zinc-blende GaP (F-43m), Si on P's site, charge -1, atom: P with 4 Ga at 2.34 to 2.37 Å, 3.9 Å from the defect by HSE06 ΔSCF on r²SCAN geometries (remark: such values missed their lab check, which had only other elements; one k-point can split like atoms by about 0.3 eV) -> P 2p BE shift vs. pristine crystal -0.34 eV
perovskite BaZrO3 with 2 Al for Zr and 1 O vacancy in 8 formula units, lowest arrangement found, stress-free, space group Amm2 by r²SCAN+rVV10 (remark: not checked against measurements; its symmetry isn't settled) -> normalised weight w_O at the valence band edge 0.99, normalised weight w_Zr at the conduction band edge 0.90, normalised weight w_Ba at the conduction band edge 0.06, normalised weight w_O at the conduction band edge 0.05